Q: What does DFT (r2SCAN) give for NiIrO4 (P2/c)?
A: The formation energy is -0.92 eV/atom.

Task: estimate the hybrid DFT (HSE06) result for trigonal magnesium sulfide Mg12S23 (P3) (temperature: 300).
Answer: lattice thermal conductivity along the most conductive direction at room temperature from the Boltzmann transport equation with HSE06 1.78 W m-1 K-1, HSE06-BTE average κ_lat at room temperature with no isotope scattering 1.73 W m-1 K-1, 4-phonon scattering normalised by total scattering for heat-transporting modes at room temperature (phonon Boltzmann equation, HSE06 hybrid DFT) 13.5 %, thermal-conductivity-weighted median phonon mean free path at room temperature from HSE06 BTE calculations 4.6 nm, aa component of the lattice thermal conductivity tensor at room temperature (phonon Boltzmann equation, DFT-HSE06) 1.78 W m-1 K-1 and lattice thermal conductivity along the b axis at room temperature from the Boltzmann transport equation with HSE06 1.78 W m-1 K-1